Calculated properties

Calculations on gaseous SnMe3Ph (name: trimethyl(phenyl)tin) with ωB97M-V//ωB97X-D3(BJ) (remark: not checked against measurements; the ion is at best metastable) yield an EA_adiab of -0.61 eV and an E(neutral) − E(anion) at the anion's equilibrium geometry of 0.70 eV. With PBE0-D3(BJ)//ωB97X-D3(BJ), we obtain for gaseous SiH2FBr (name: bromofluorosilane) (remark: not checked against measurements) an EA_adiab of 0.23 eV and an E(neutral) − E(anion) at the anion's equilibrium geometry of 2.45 eV.